First-principles data

Q: What does HSE06 ΔSCF on r2SCAN+rVV10 geometries give for a C atom (in C8H24N4Ta; bonded to 3 H and N; one of 8 alike) of the adsorbed product of the step O-H* + Ta(NMe2)5 → O-Ta(NMe2)4* + HNMe2 on hydroxyl-covered monoclinic HfO2(-111) with OH densities of 2.3 nm⁻² (terminal) and 2.3 nm⁻² (bridging) (adsorbed at a surface density of 0.76 × 10¹⁴ per cm²) (remark: not checked against measurements; the product may have lower forms)?
A: The ΔBE(C 1s) referenced to C with 3 H neighbors and one N neighbor in gaseous Ta(NMe2)5 is 0.07 eV.

Task: estimate the RPBE ΔSCF on r2SCAN+rVV10 geometries result for a C atom (in C14H18Ru; bonded to H, 2 C and Ru; one of 4 alike) of reacted Ru(EtCp)2 (rearranged) on pristine Ru(0001) (adsorbed at a surface density of 0.99 × 10¹⁴ per cm²) (remark: not checked against measurements; other products may be lower).
Answer: core-level C 1s binding-energy shift (relative to C bonded to H, 2 C and Ru in gaseous Ru(EtCp)2, a mean over 8 such atoms, after adding the adsorbate-free surface's work function) -0.42 eV